Calculated properties

Co5Pd in Amm2, +1.5% biaxial strain in the (001) plane by AM05 → net magnetic moment 1.45 μB per atom
Mn2CoPd in P4/mmm by DFT-LDA → net magnetic moment 2.18 μB per atom
Ni12CdAl3 in P4/mmm, no. 123 by DFT-LDA → net magnetic moment 0.14 μB per atom
MnFe2Ni2 in P4/mmm, no. 123, -2.25% strain along [001], no Poisson relaxation by GGA-PBE (remark: doubtful) → net magnetic moment 1.14 μB per atom
SrCo2B2O6 in I-42m, no. 121 by PBE+U → net magnetic moment 0.00 μB per atom
ZnMnTe2 in Cm, no. 8, in the CdMnTe2 lattice by GGA-PBEsol → net magnetic moment 0.00 μB per atom
Mn6FeNi7 in P4/mmm, no. 123 by GGA-PBE → net magnetic moment 2.14 μB per atom
LiNi6Ag2F18 in P321, no. 150 by PBE+U → net magnetic moment 0.11 μB per atom
NiBr2, free-standing 2D crystal, in the NiCl2 lattice by DFT-LDA → net magnetic moment 0.67 μB per atom
MnNi2 in I4/mmm, no. 139 by GGA-PBE → net magnetic moment 1.51 μB per atom
CuFePt2F12 in P-1, no. 2, -2.25% [100] uniaxial strain by GGA-PBEsol → net magnetic moment 0.31 μB per atom
chromite (FeCr2O4) by HSE → net magnetic moment 0.29 μB per atom [measured: saturation moment per atom = 0.12 μB (spinel, 4.2 K, at 10 kOe)]